Simulation summary

| crystal | symmetry | theory | remark | E_form [eV per atom] |
|---|---|---|---|---|
| CrSb3Se4S4 | C2/m | revTPSS | doubtful: it includes the strain energy of another functional's geometry | -0.30 |
| ordered TiNi6Al0.5Ga0.5 | I4/mmm | PET-OMat-S (machine-learned potential) | - | -0.44 |
| ordered CdS0.75Se0.25 | Pmmm | DFT (r2SCAN) | - | -0.69 |
| ordered Al0.375In0.125Ga0.5P0.75Sb0.25 | Pm | PET-OMat-S (machine-learned potential) | - | -0.35 |
| NiCu3Ag3Zn | Amm2 | DFT-PBEsol | - | 0.07 |
| HfZr2PdNiCuAl3 | Pm | hybrid DFT (HSE06) | - | -0.67 |
| Ba5AuAg4 | P4/mmm | hybrid DFT (HSE06) | doubtful: it includes the strain energy of another functional's geometry | -0.30 |
| Mg2TeCl2 | R-3m | mBEEF | doubtful: it includes the strain energy of another functional's geometry | -1.54 |
| Y4Al5Zn | Amm2 | hybrid DFT (HSE06) | doubtful: it includes the strain energy of another functional's geometry | -0.52 |
| PbBi2O6 | P-31m | AM05 | - | -0.89 |
| BaY4In5 | P4/mmm | WC | doubtful: it includes the strain energy of another functional's geometry | -0.54 |
| La2InGe | Amm2 | SOGGA | doubtful: it includes the strain energy of another functional's geometry | -0.66 |
| Ag7Au2Cu6 | R3 | PET-MAD-S 1.6 (machine-learned potential) | - | 0.18 |
| Y3Sc2GaSe6 | Cm | MS0 | - | -1.56 |
| Sc2Pd2Pb | P4/mbm | DFT (LDA) | doubtful: it includes the strain energy of another functional's geometry | -0.82 |
| ordered In0.625Ga0.375Se0.625S0.375 | P3m1 | DFT-PBEsol | doubtful: it includes the strain energy of another functional's geometry | -0.50 |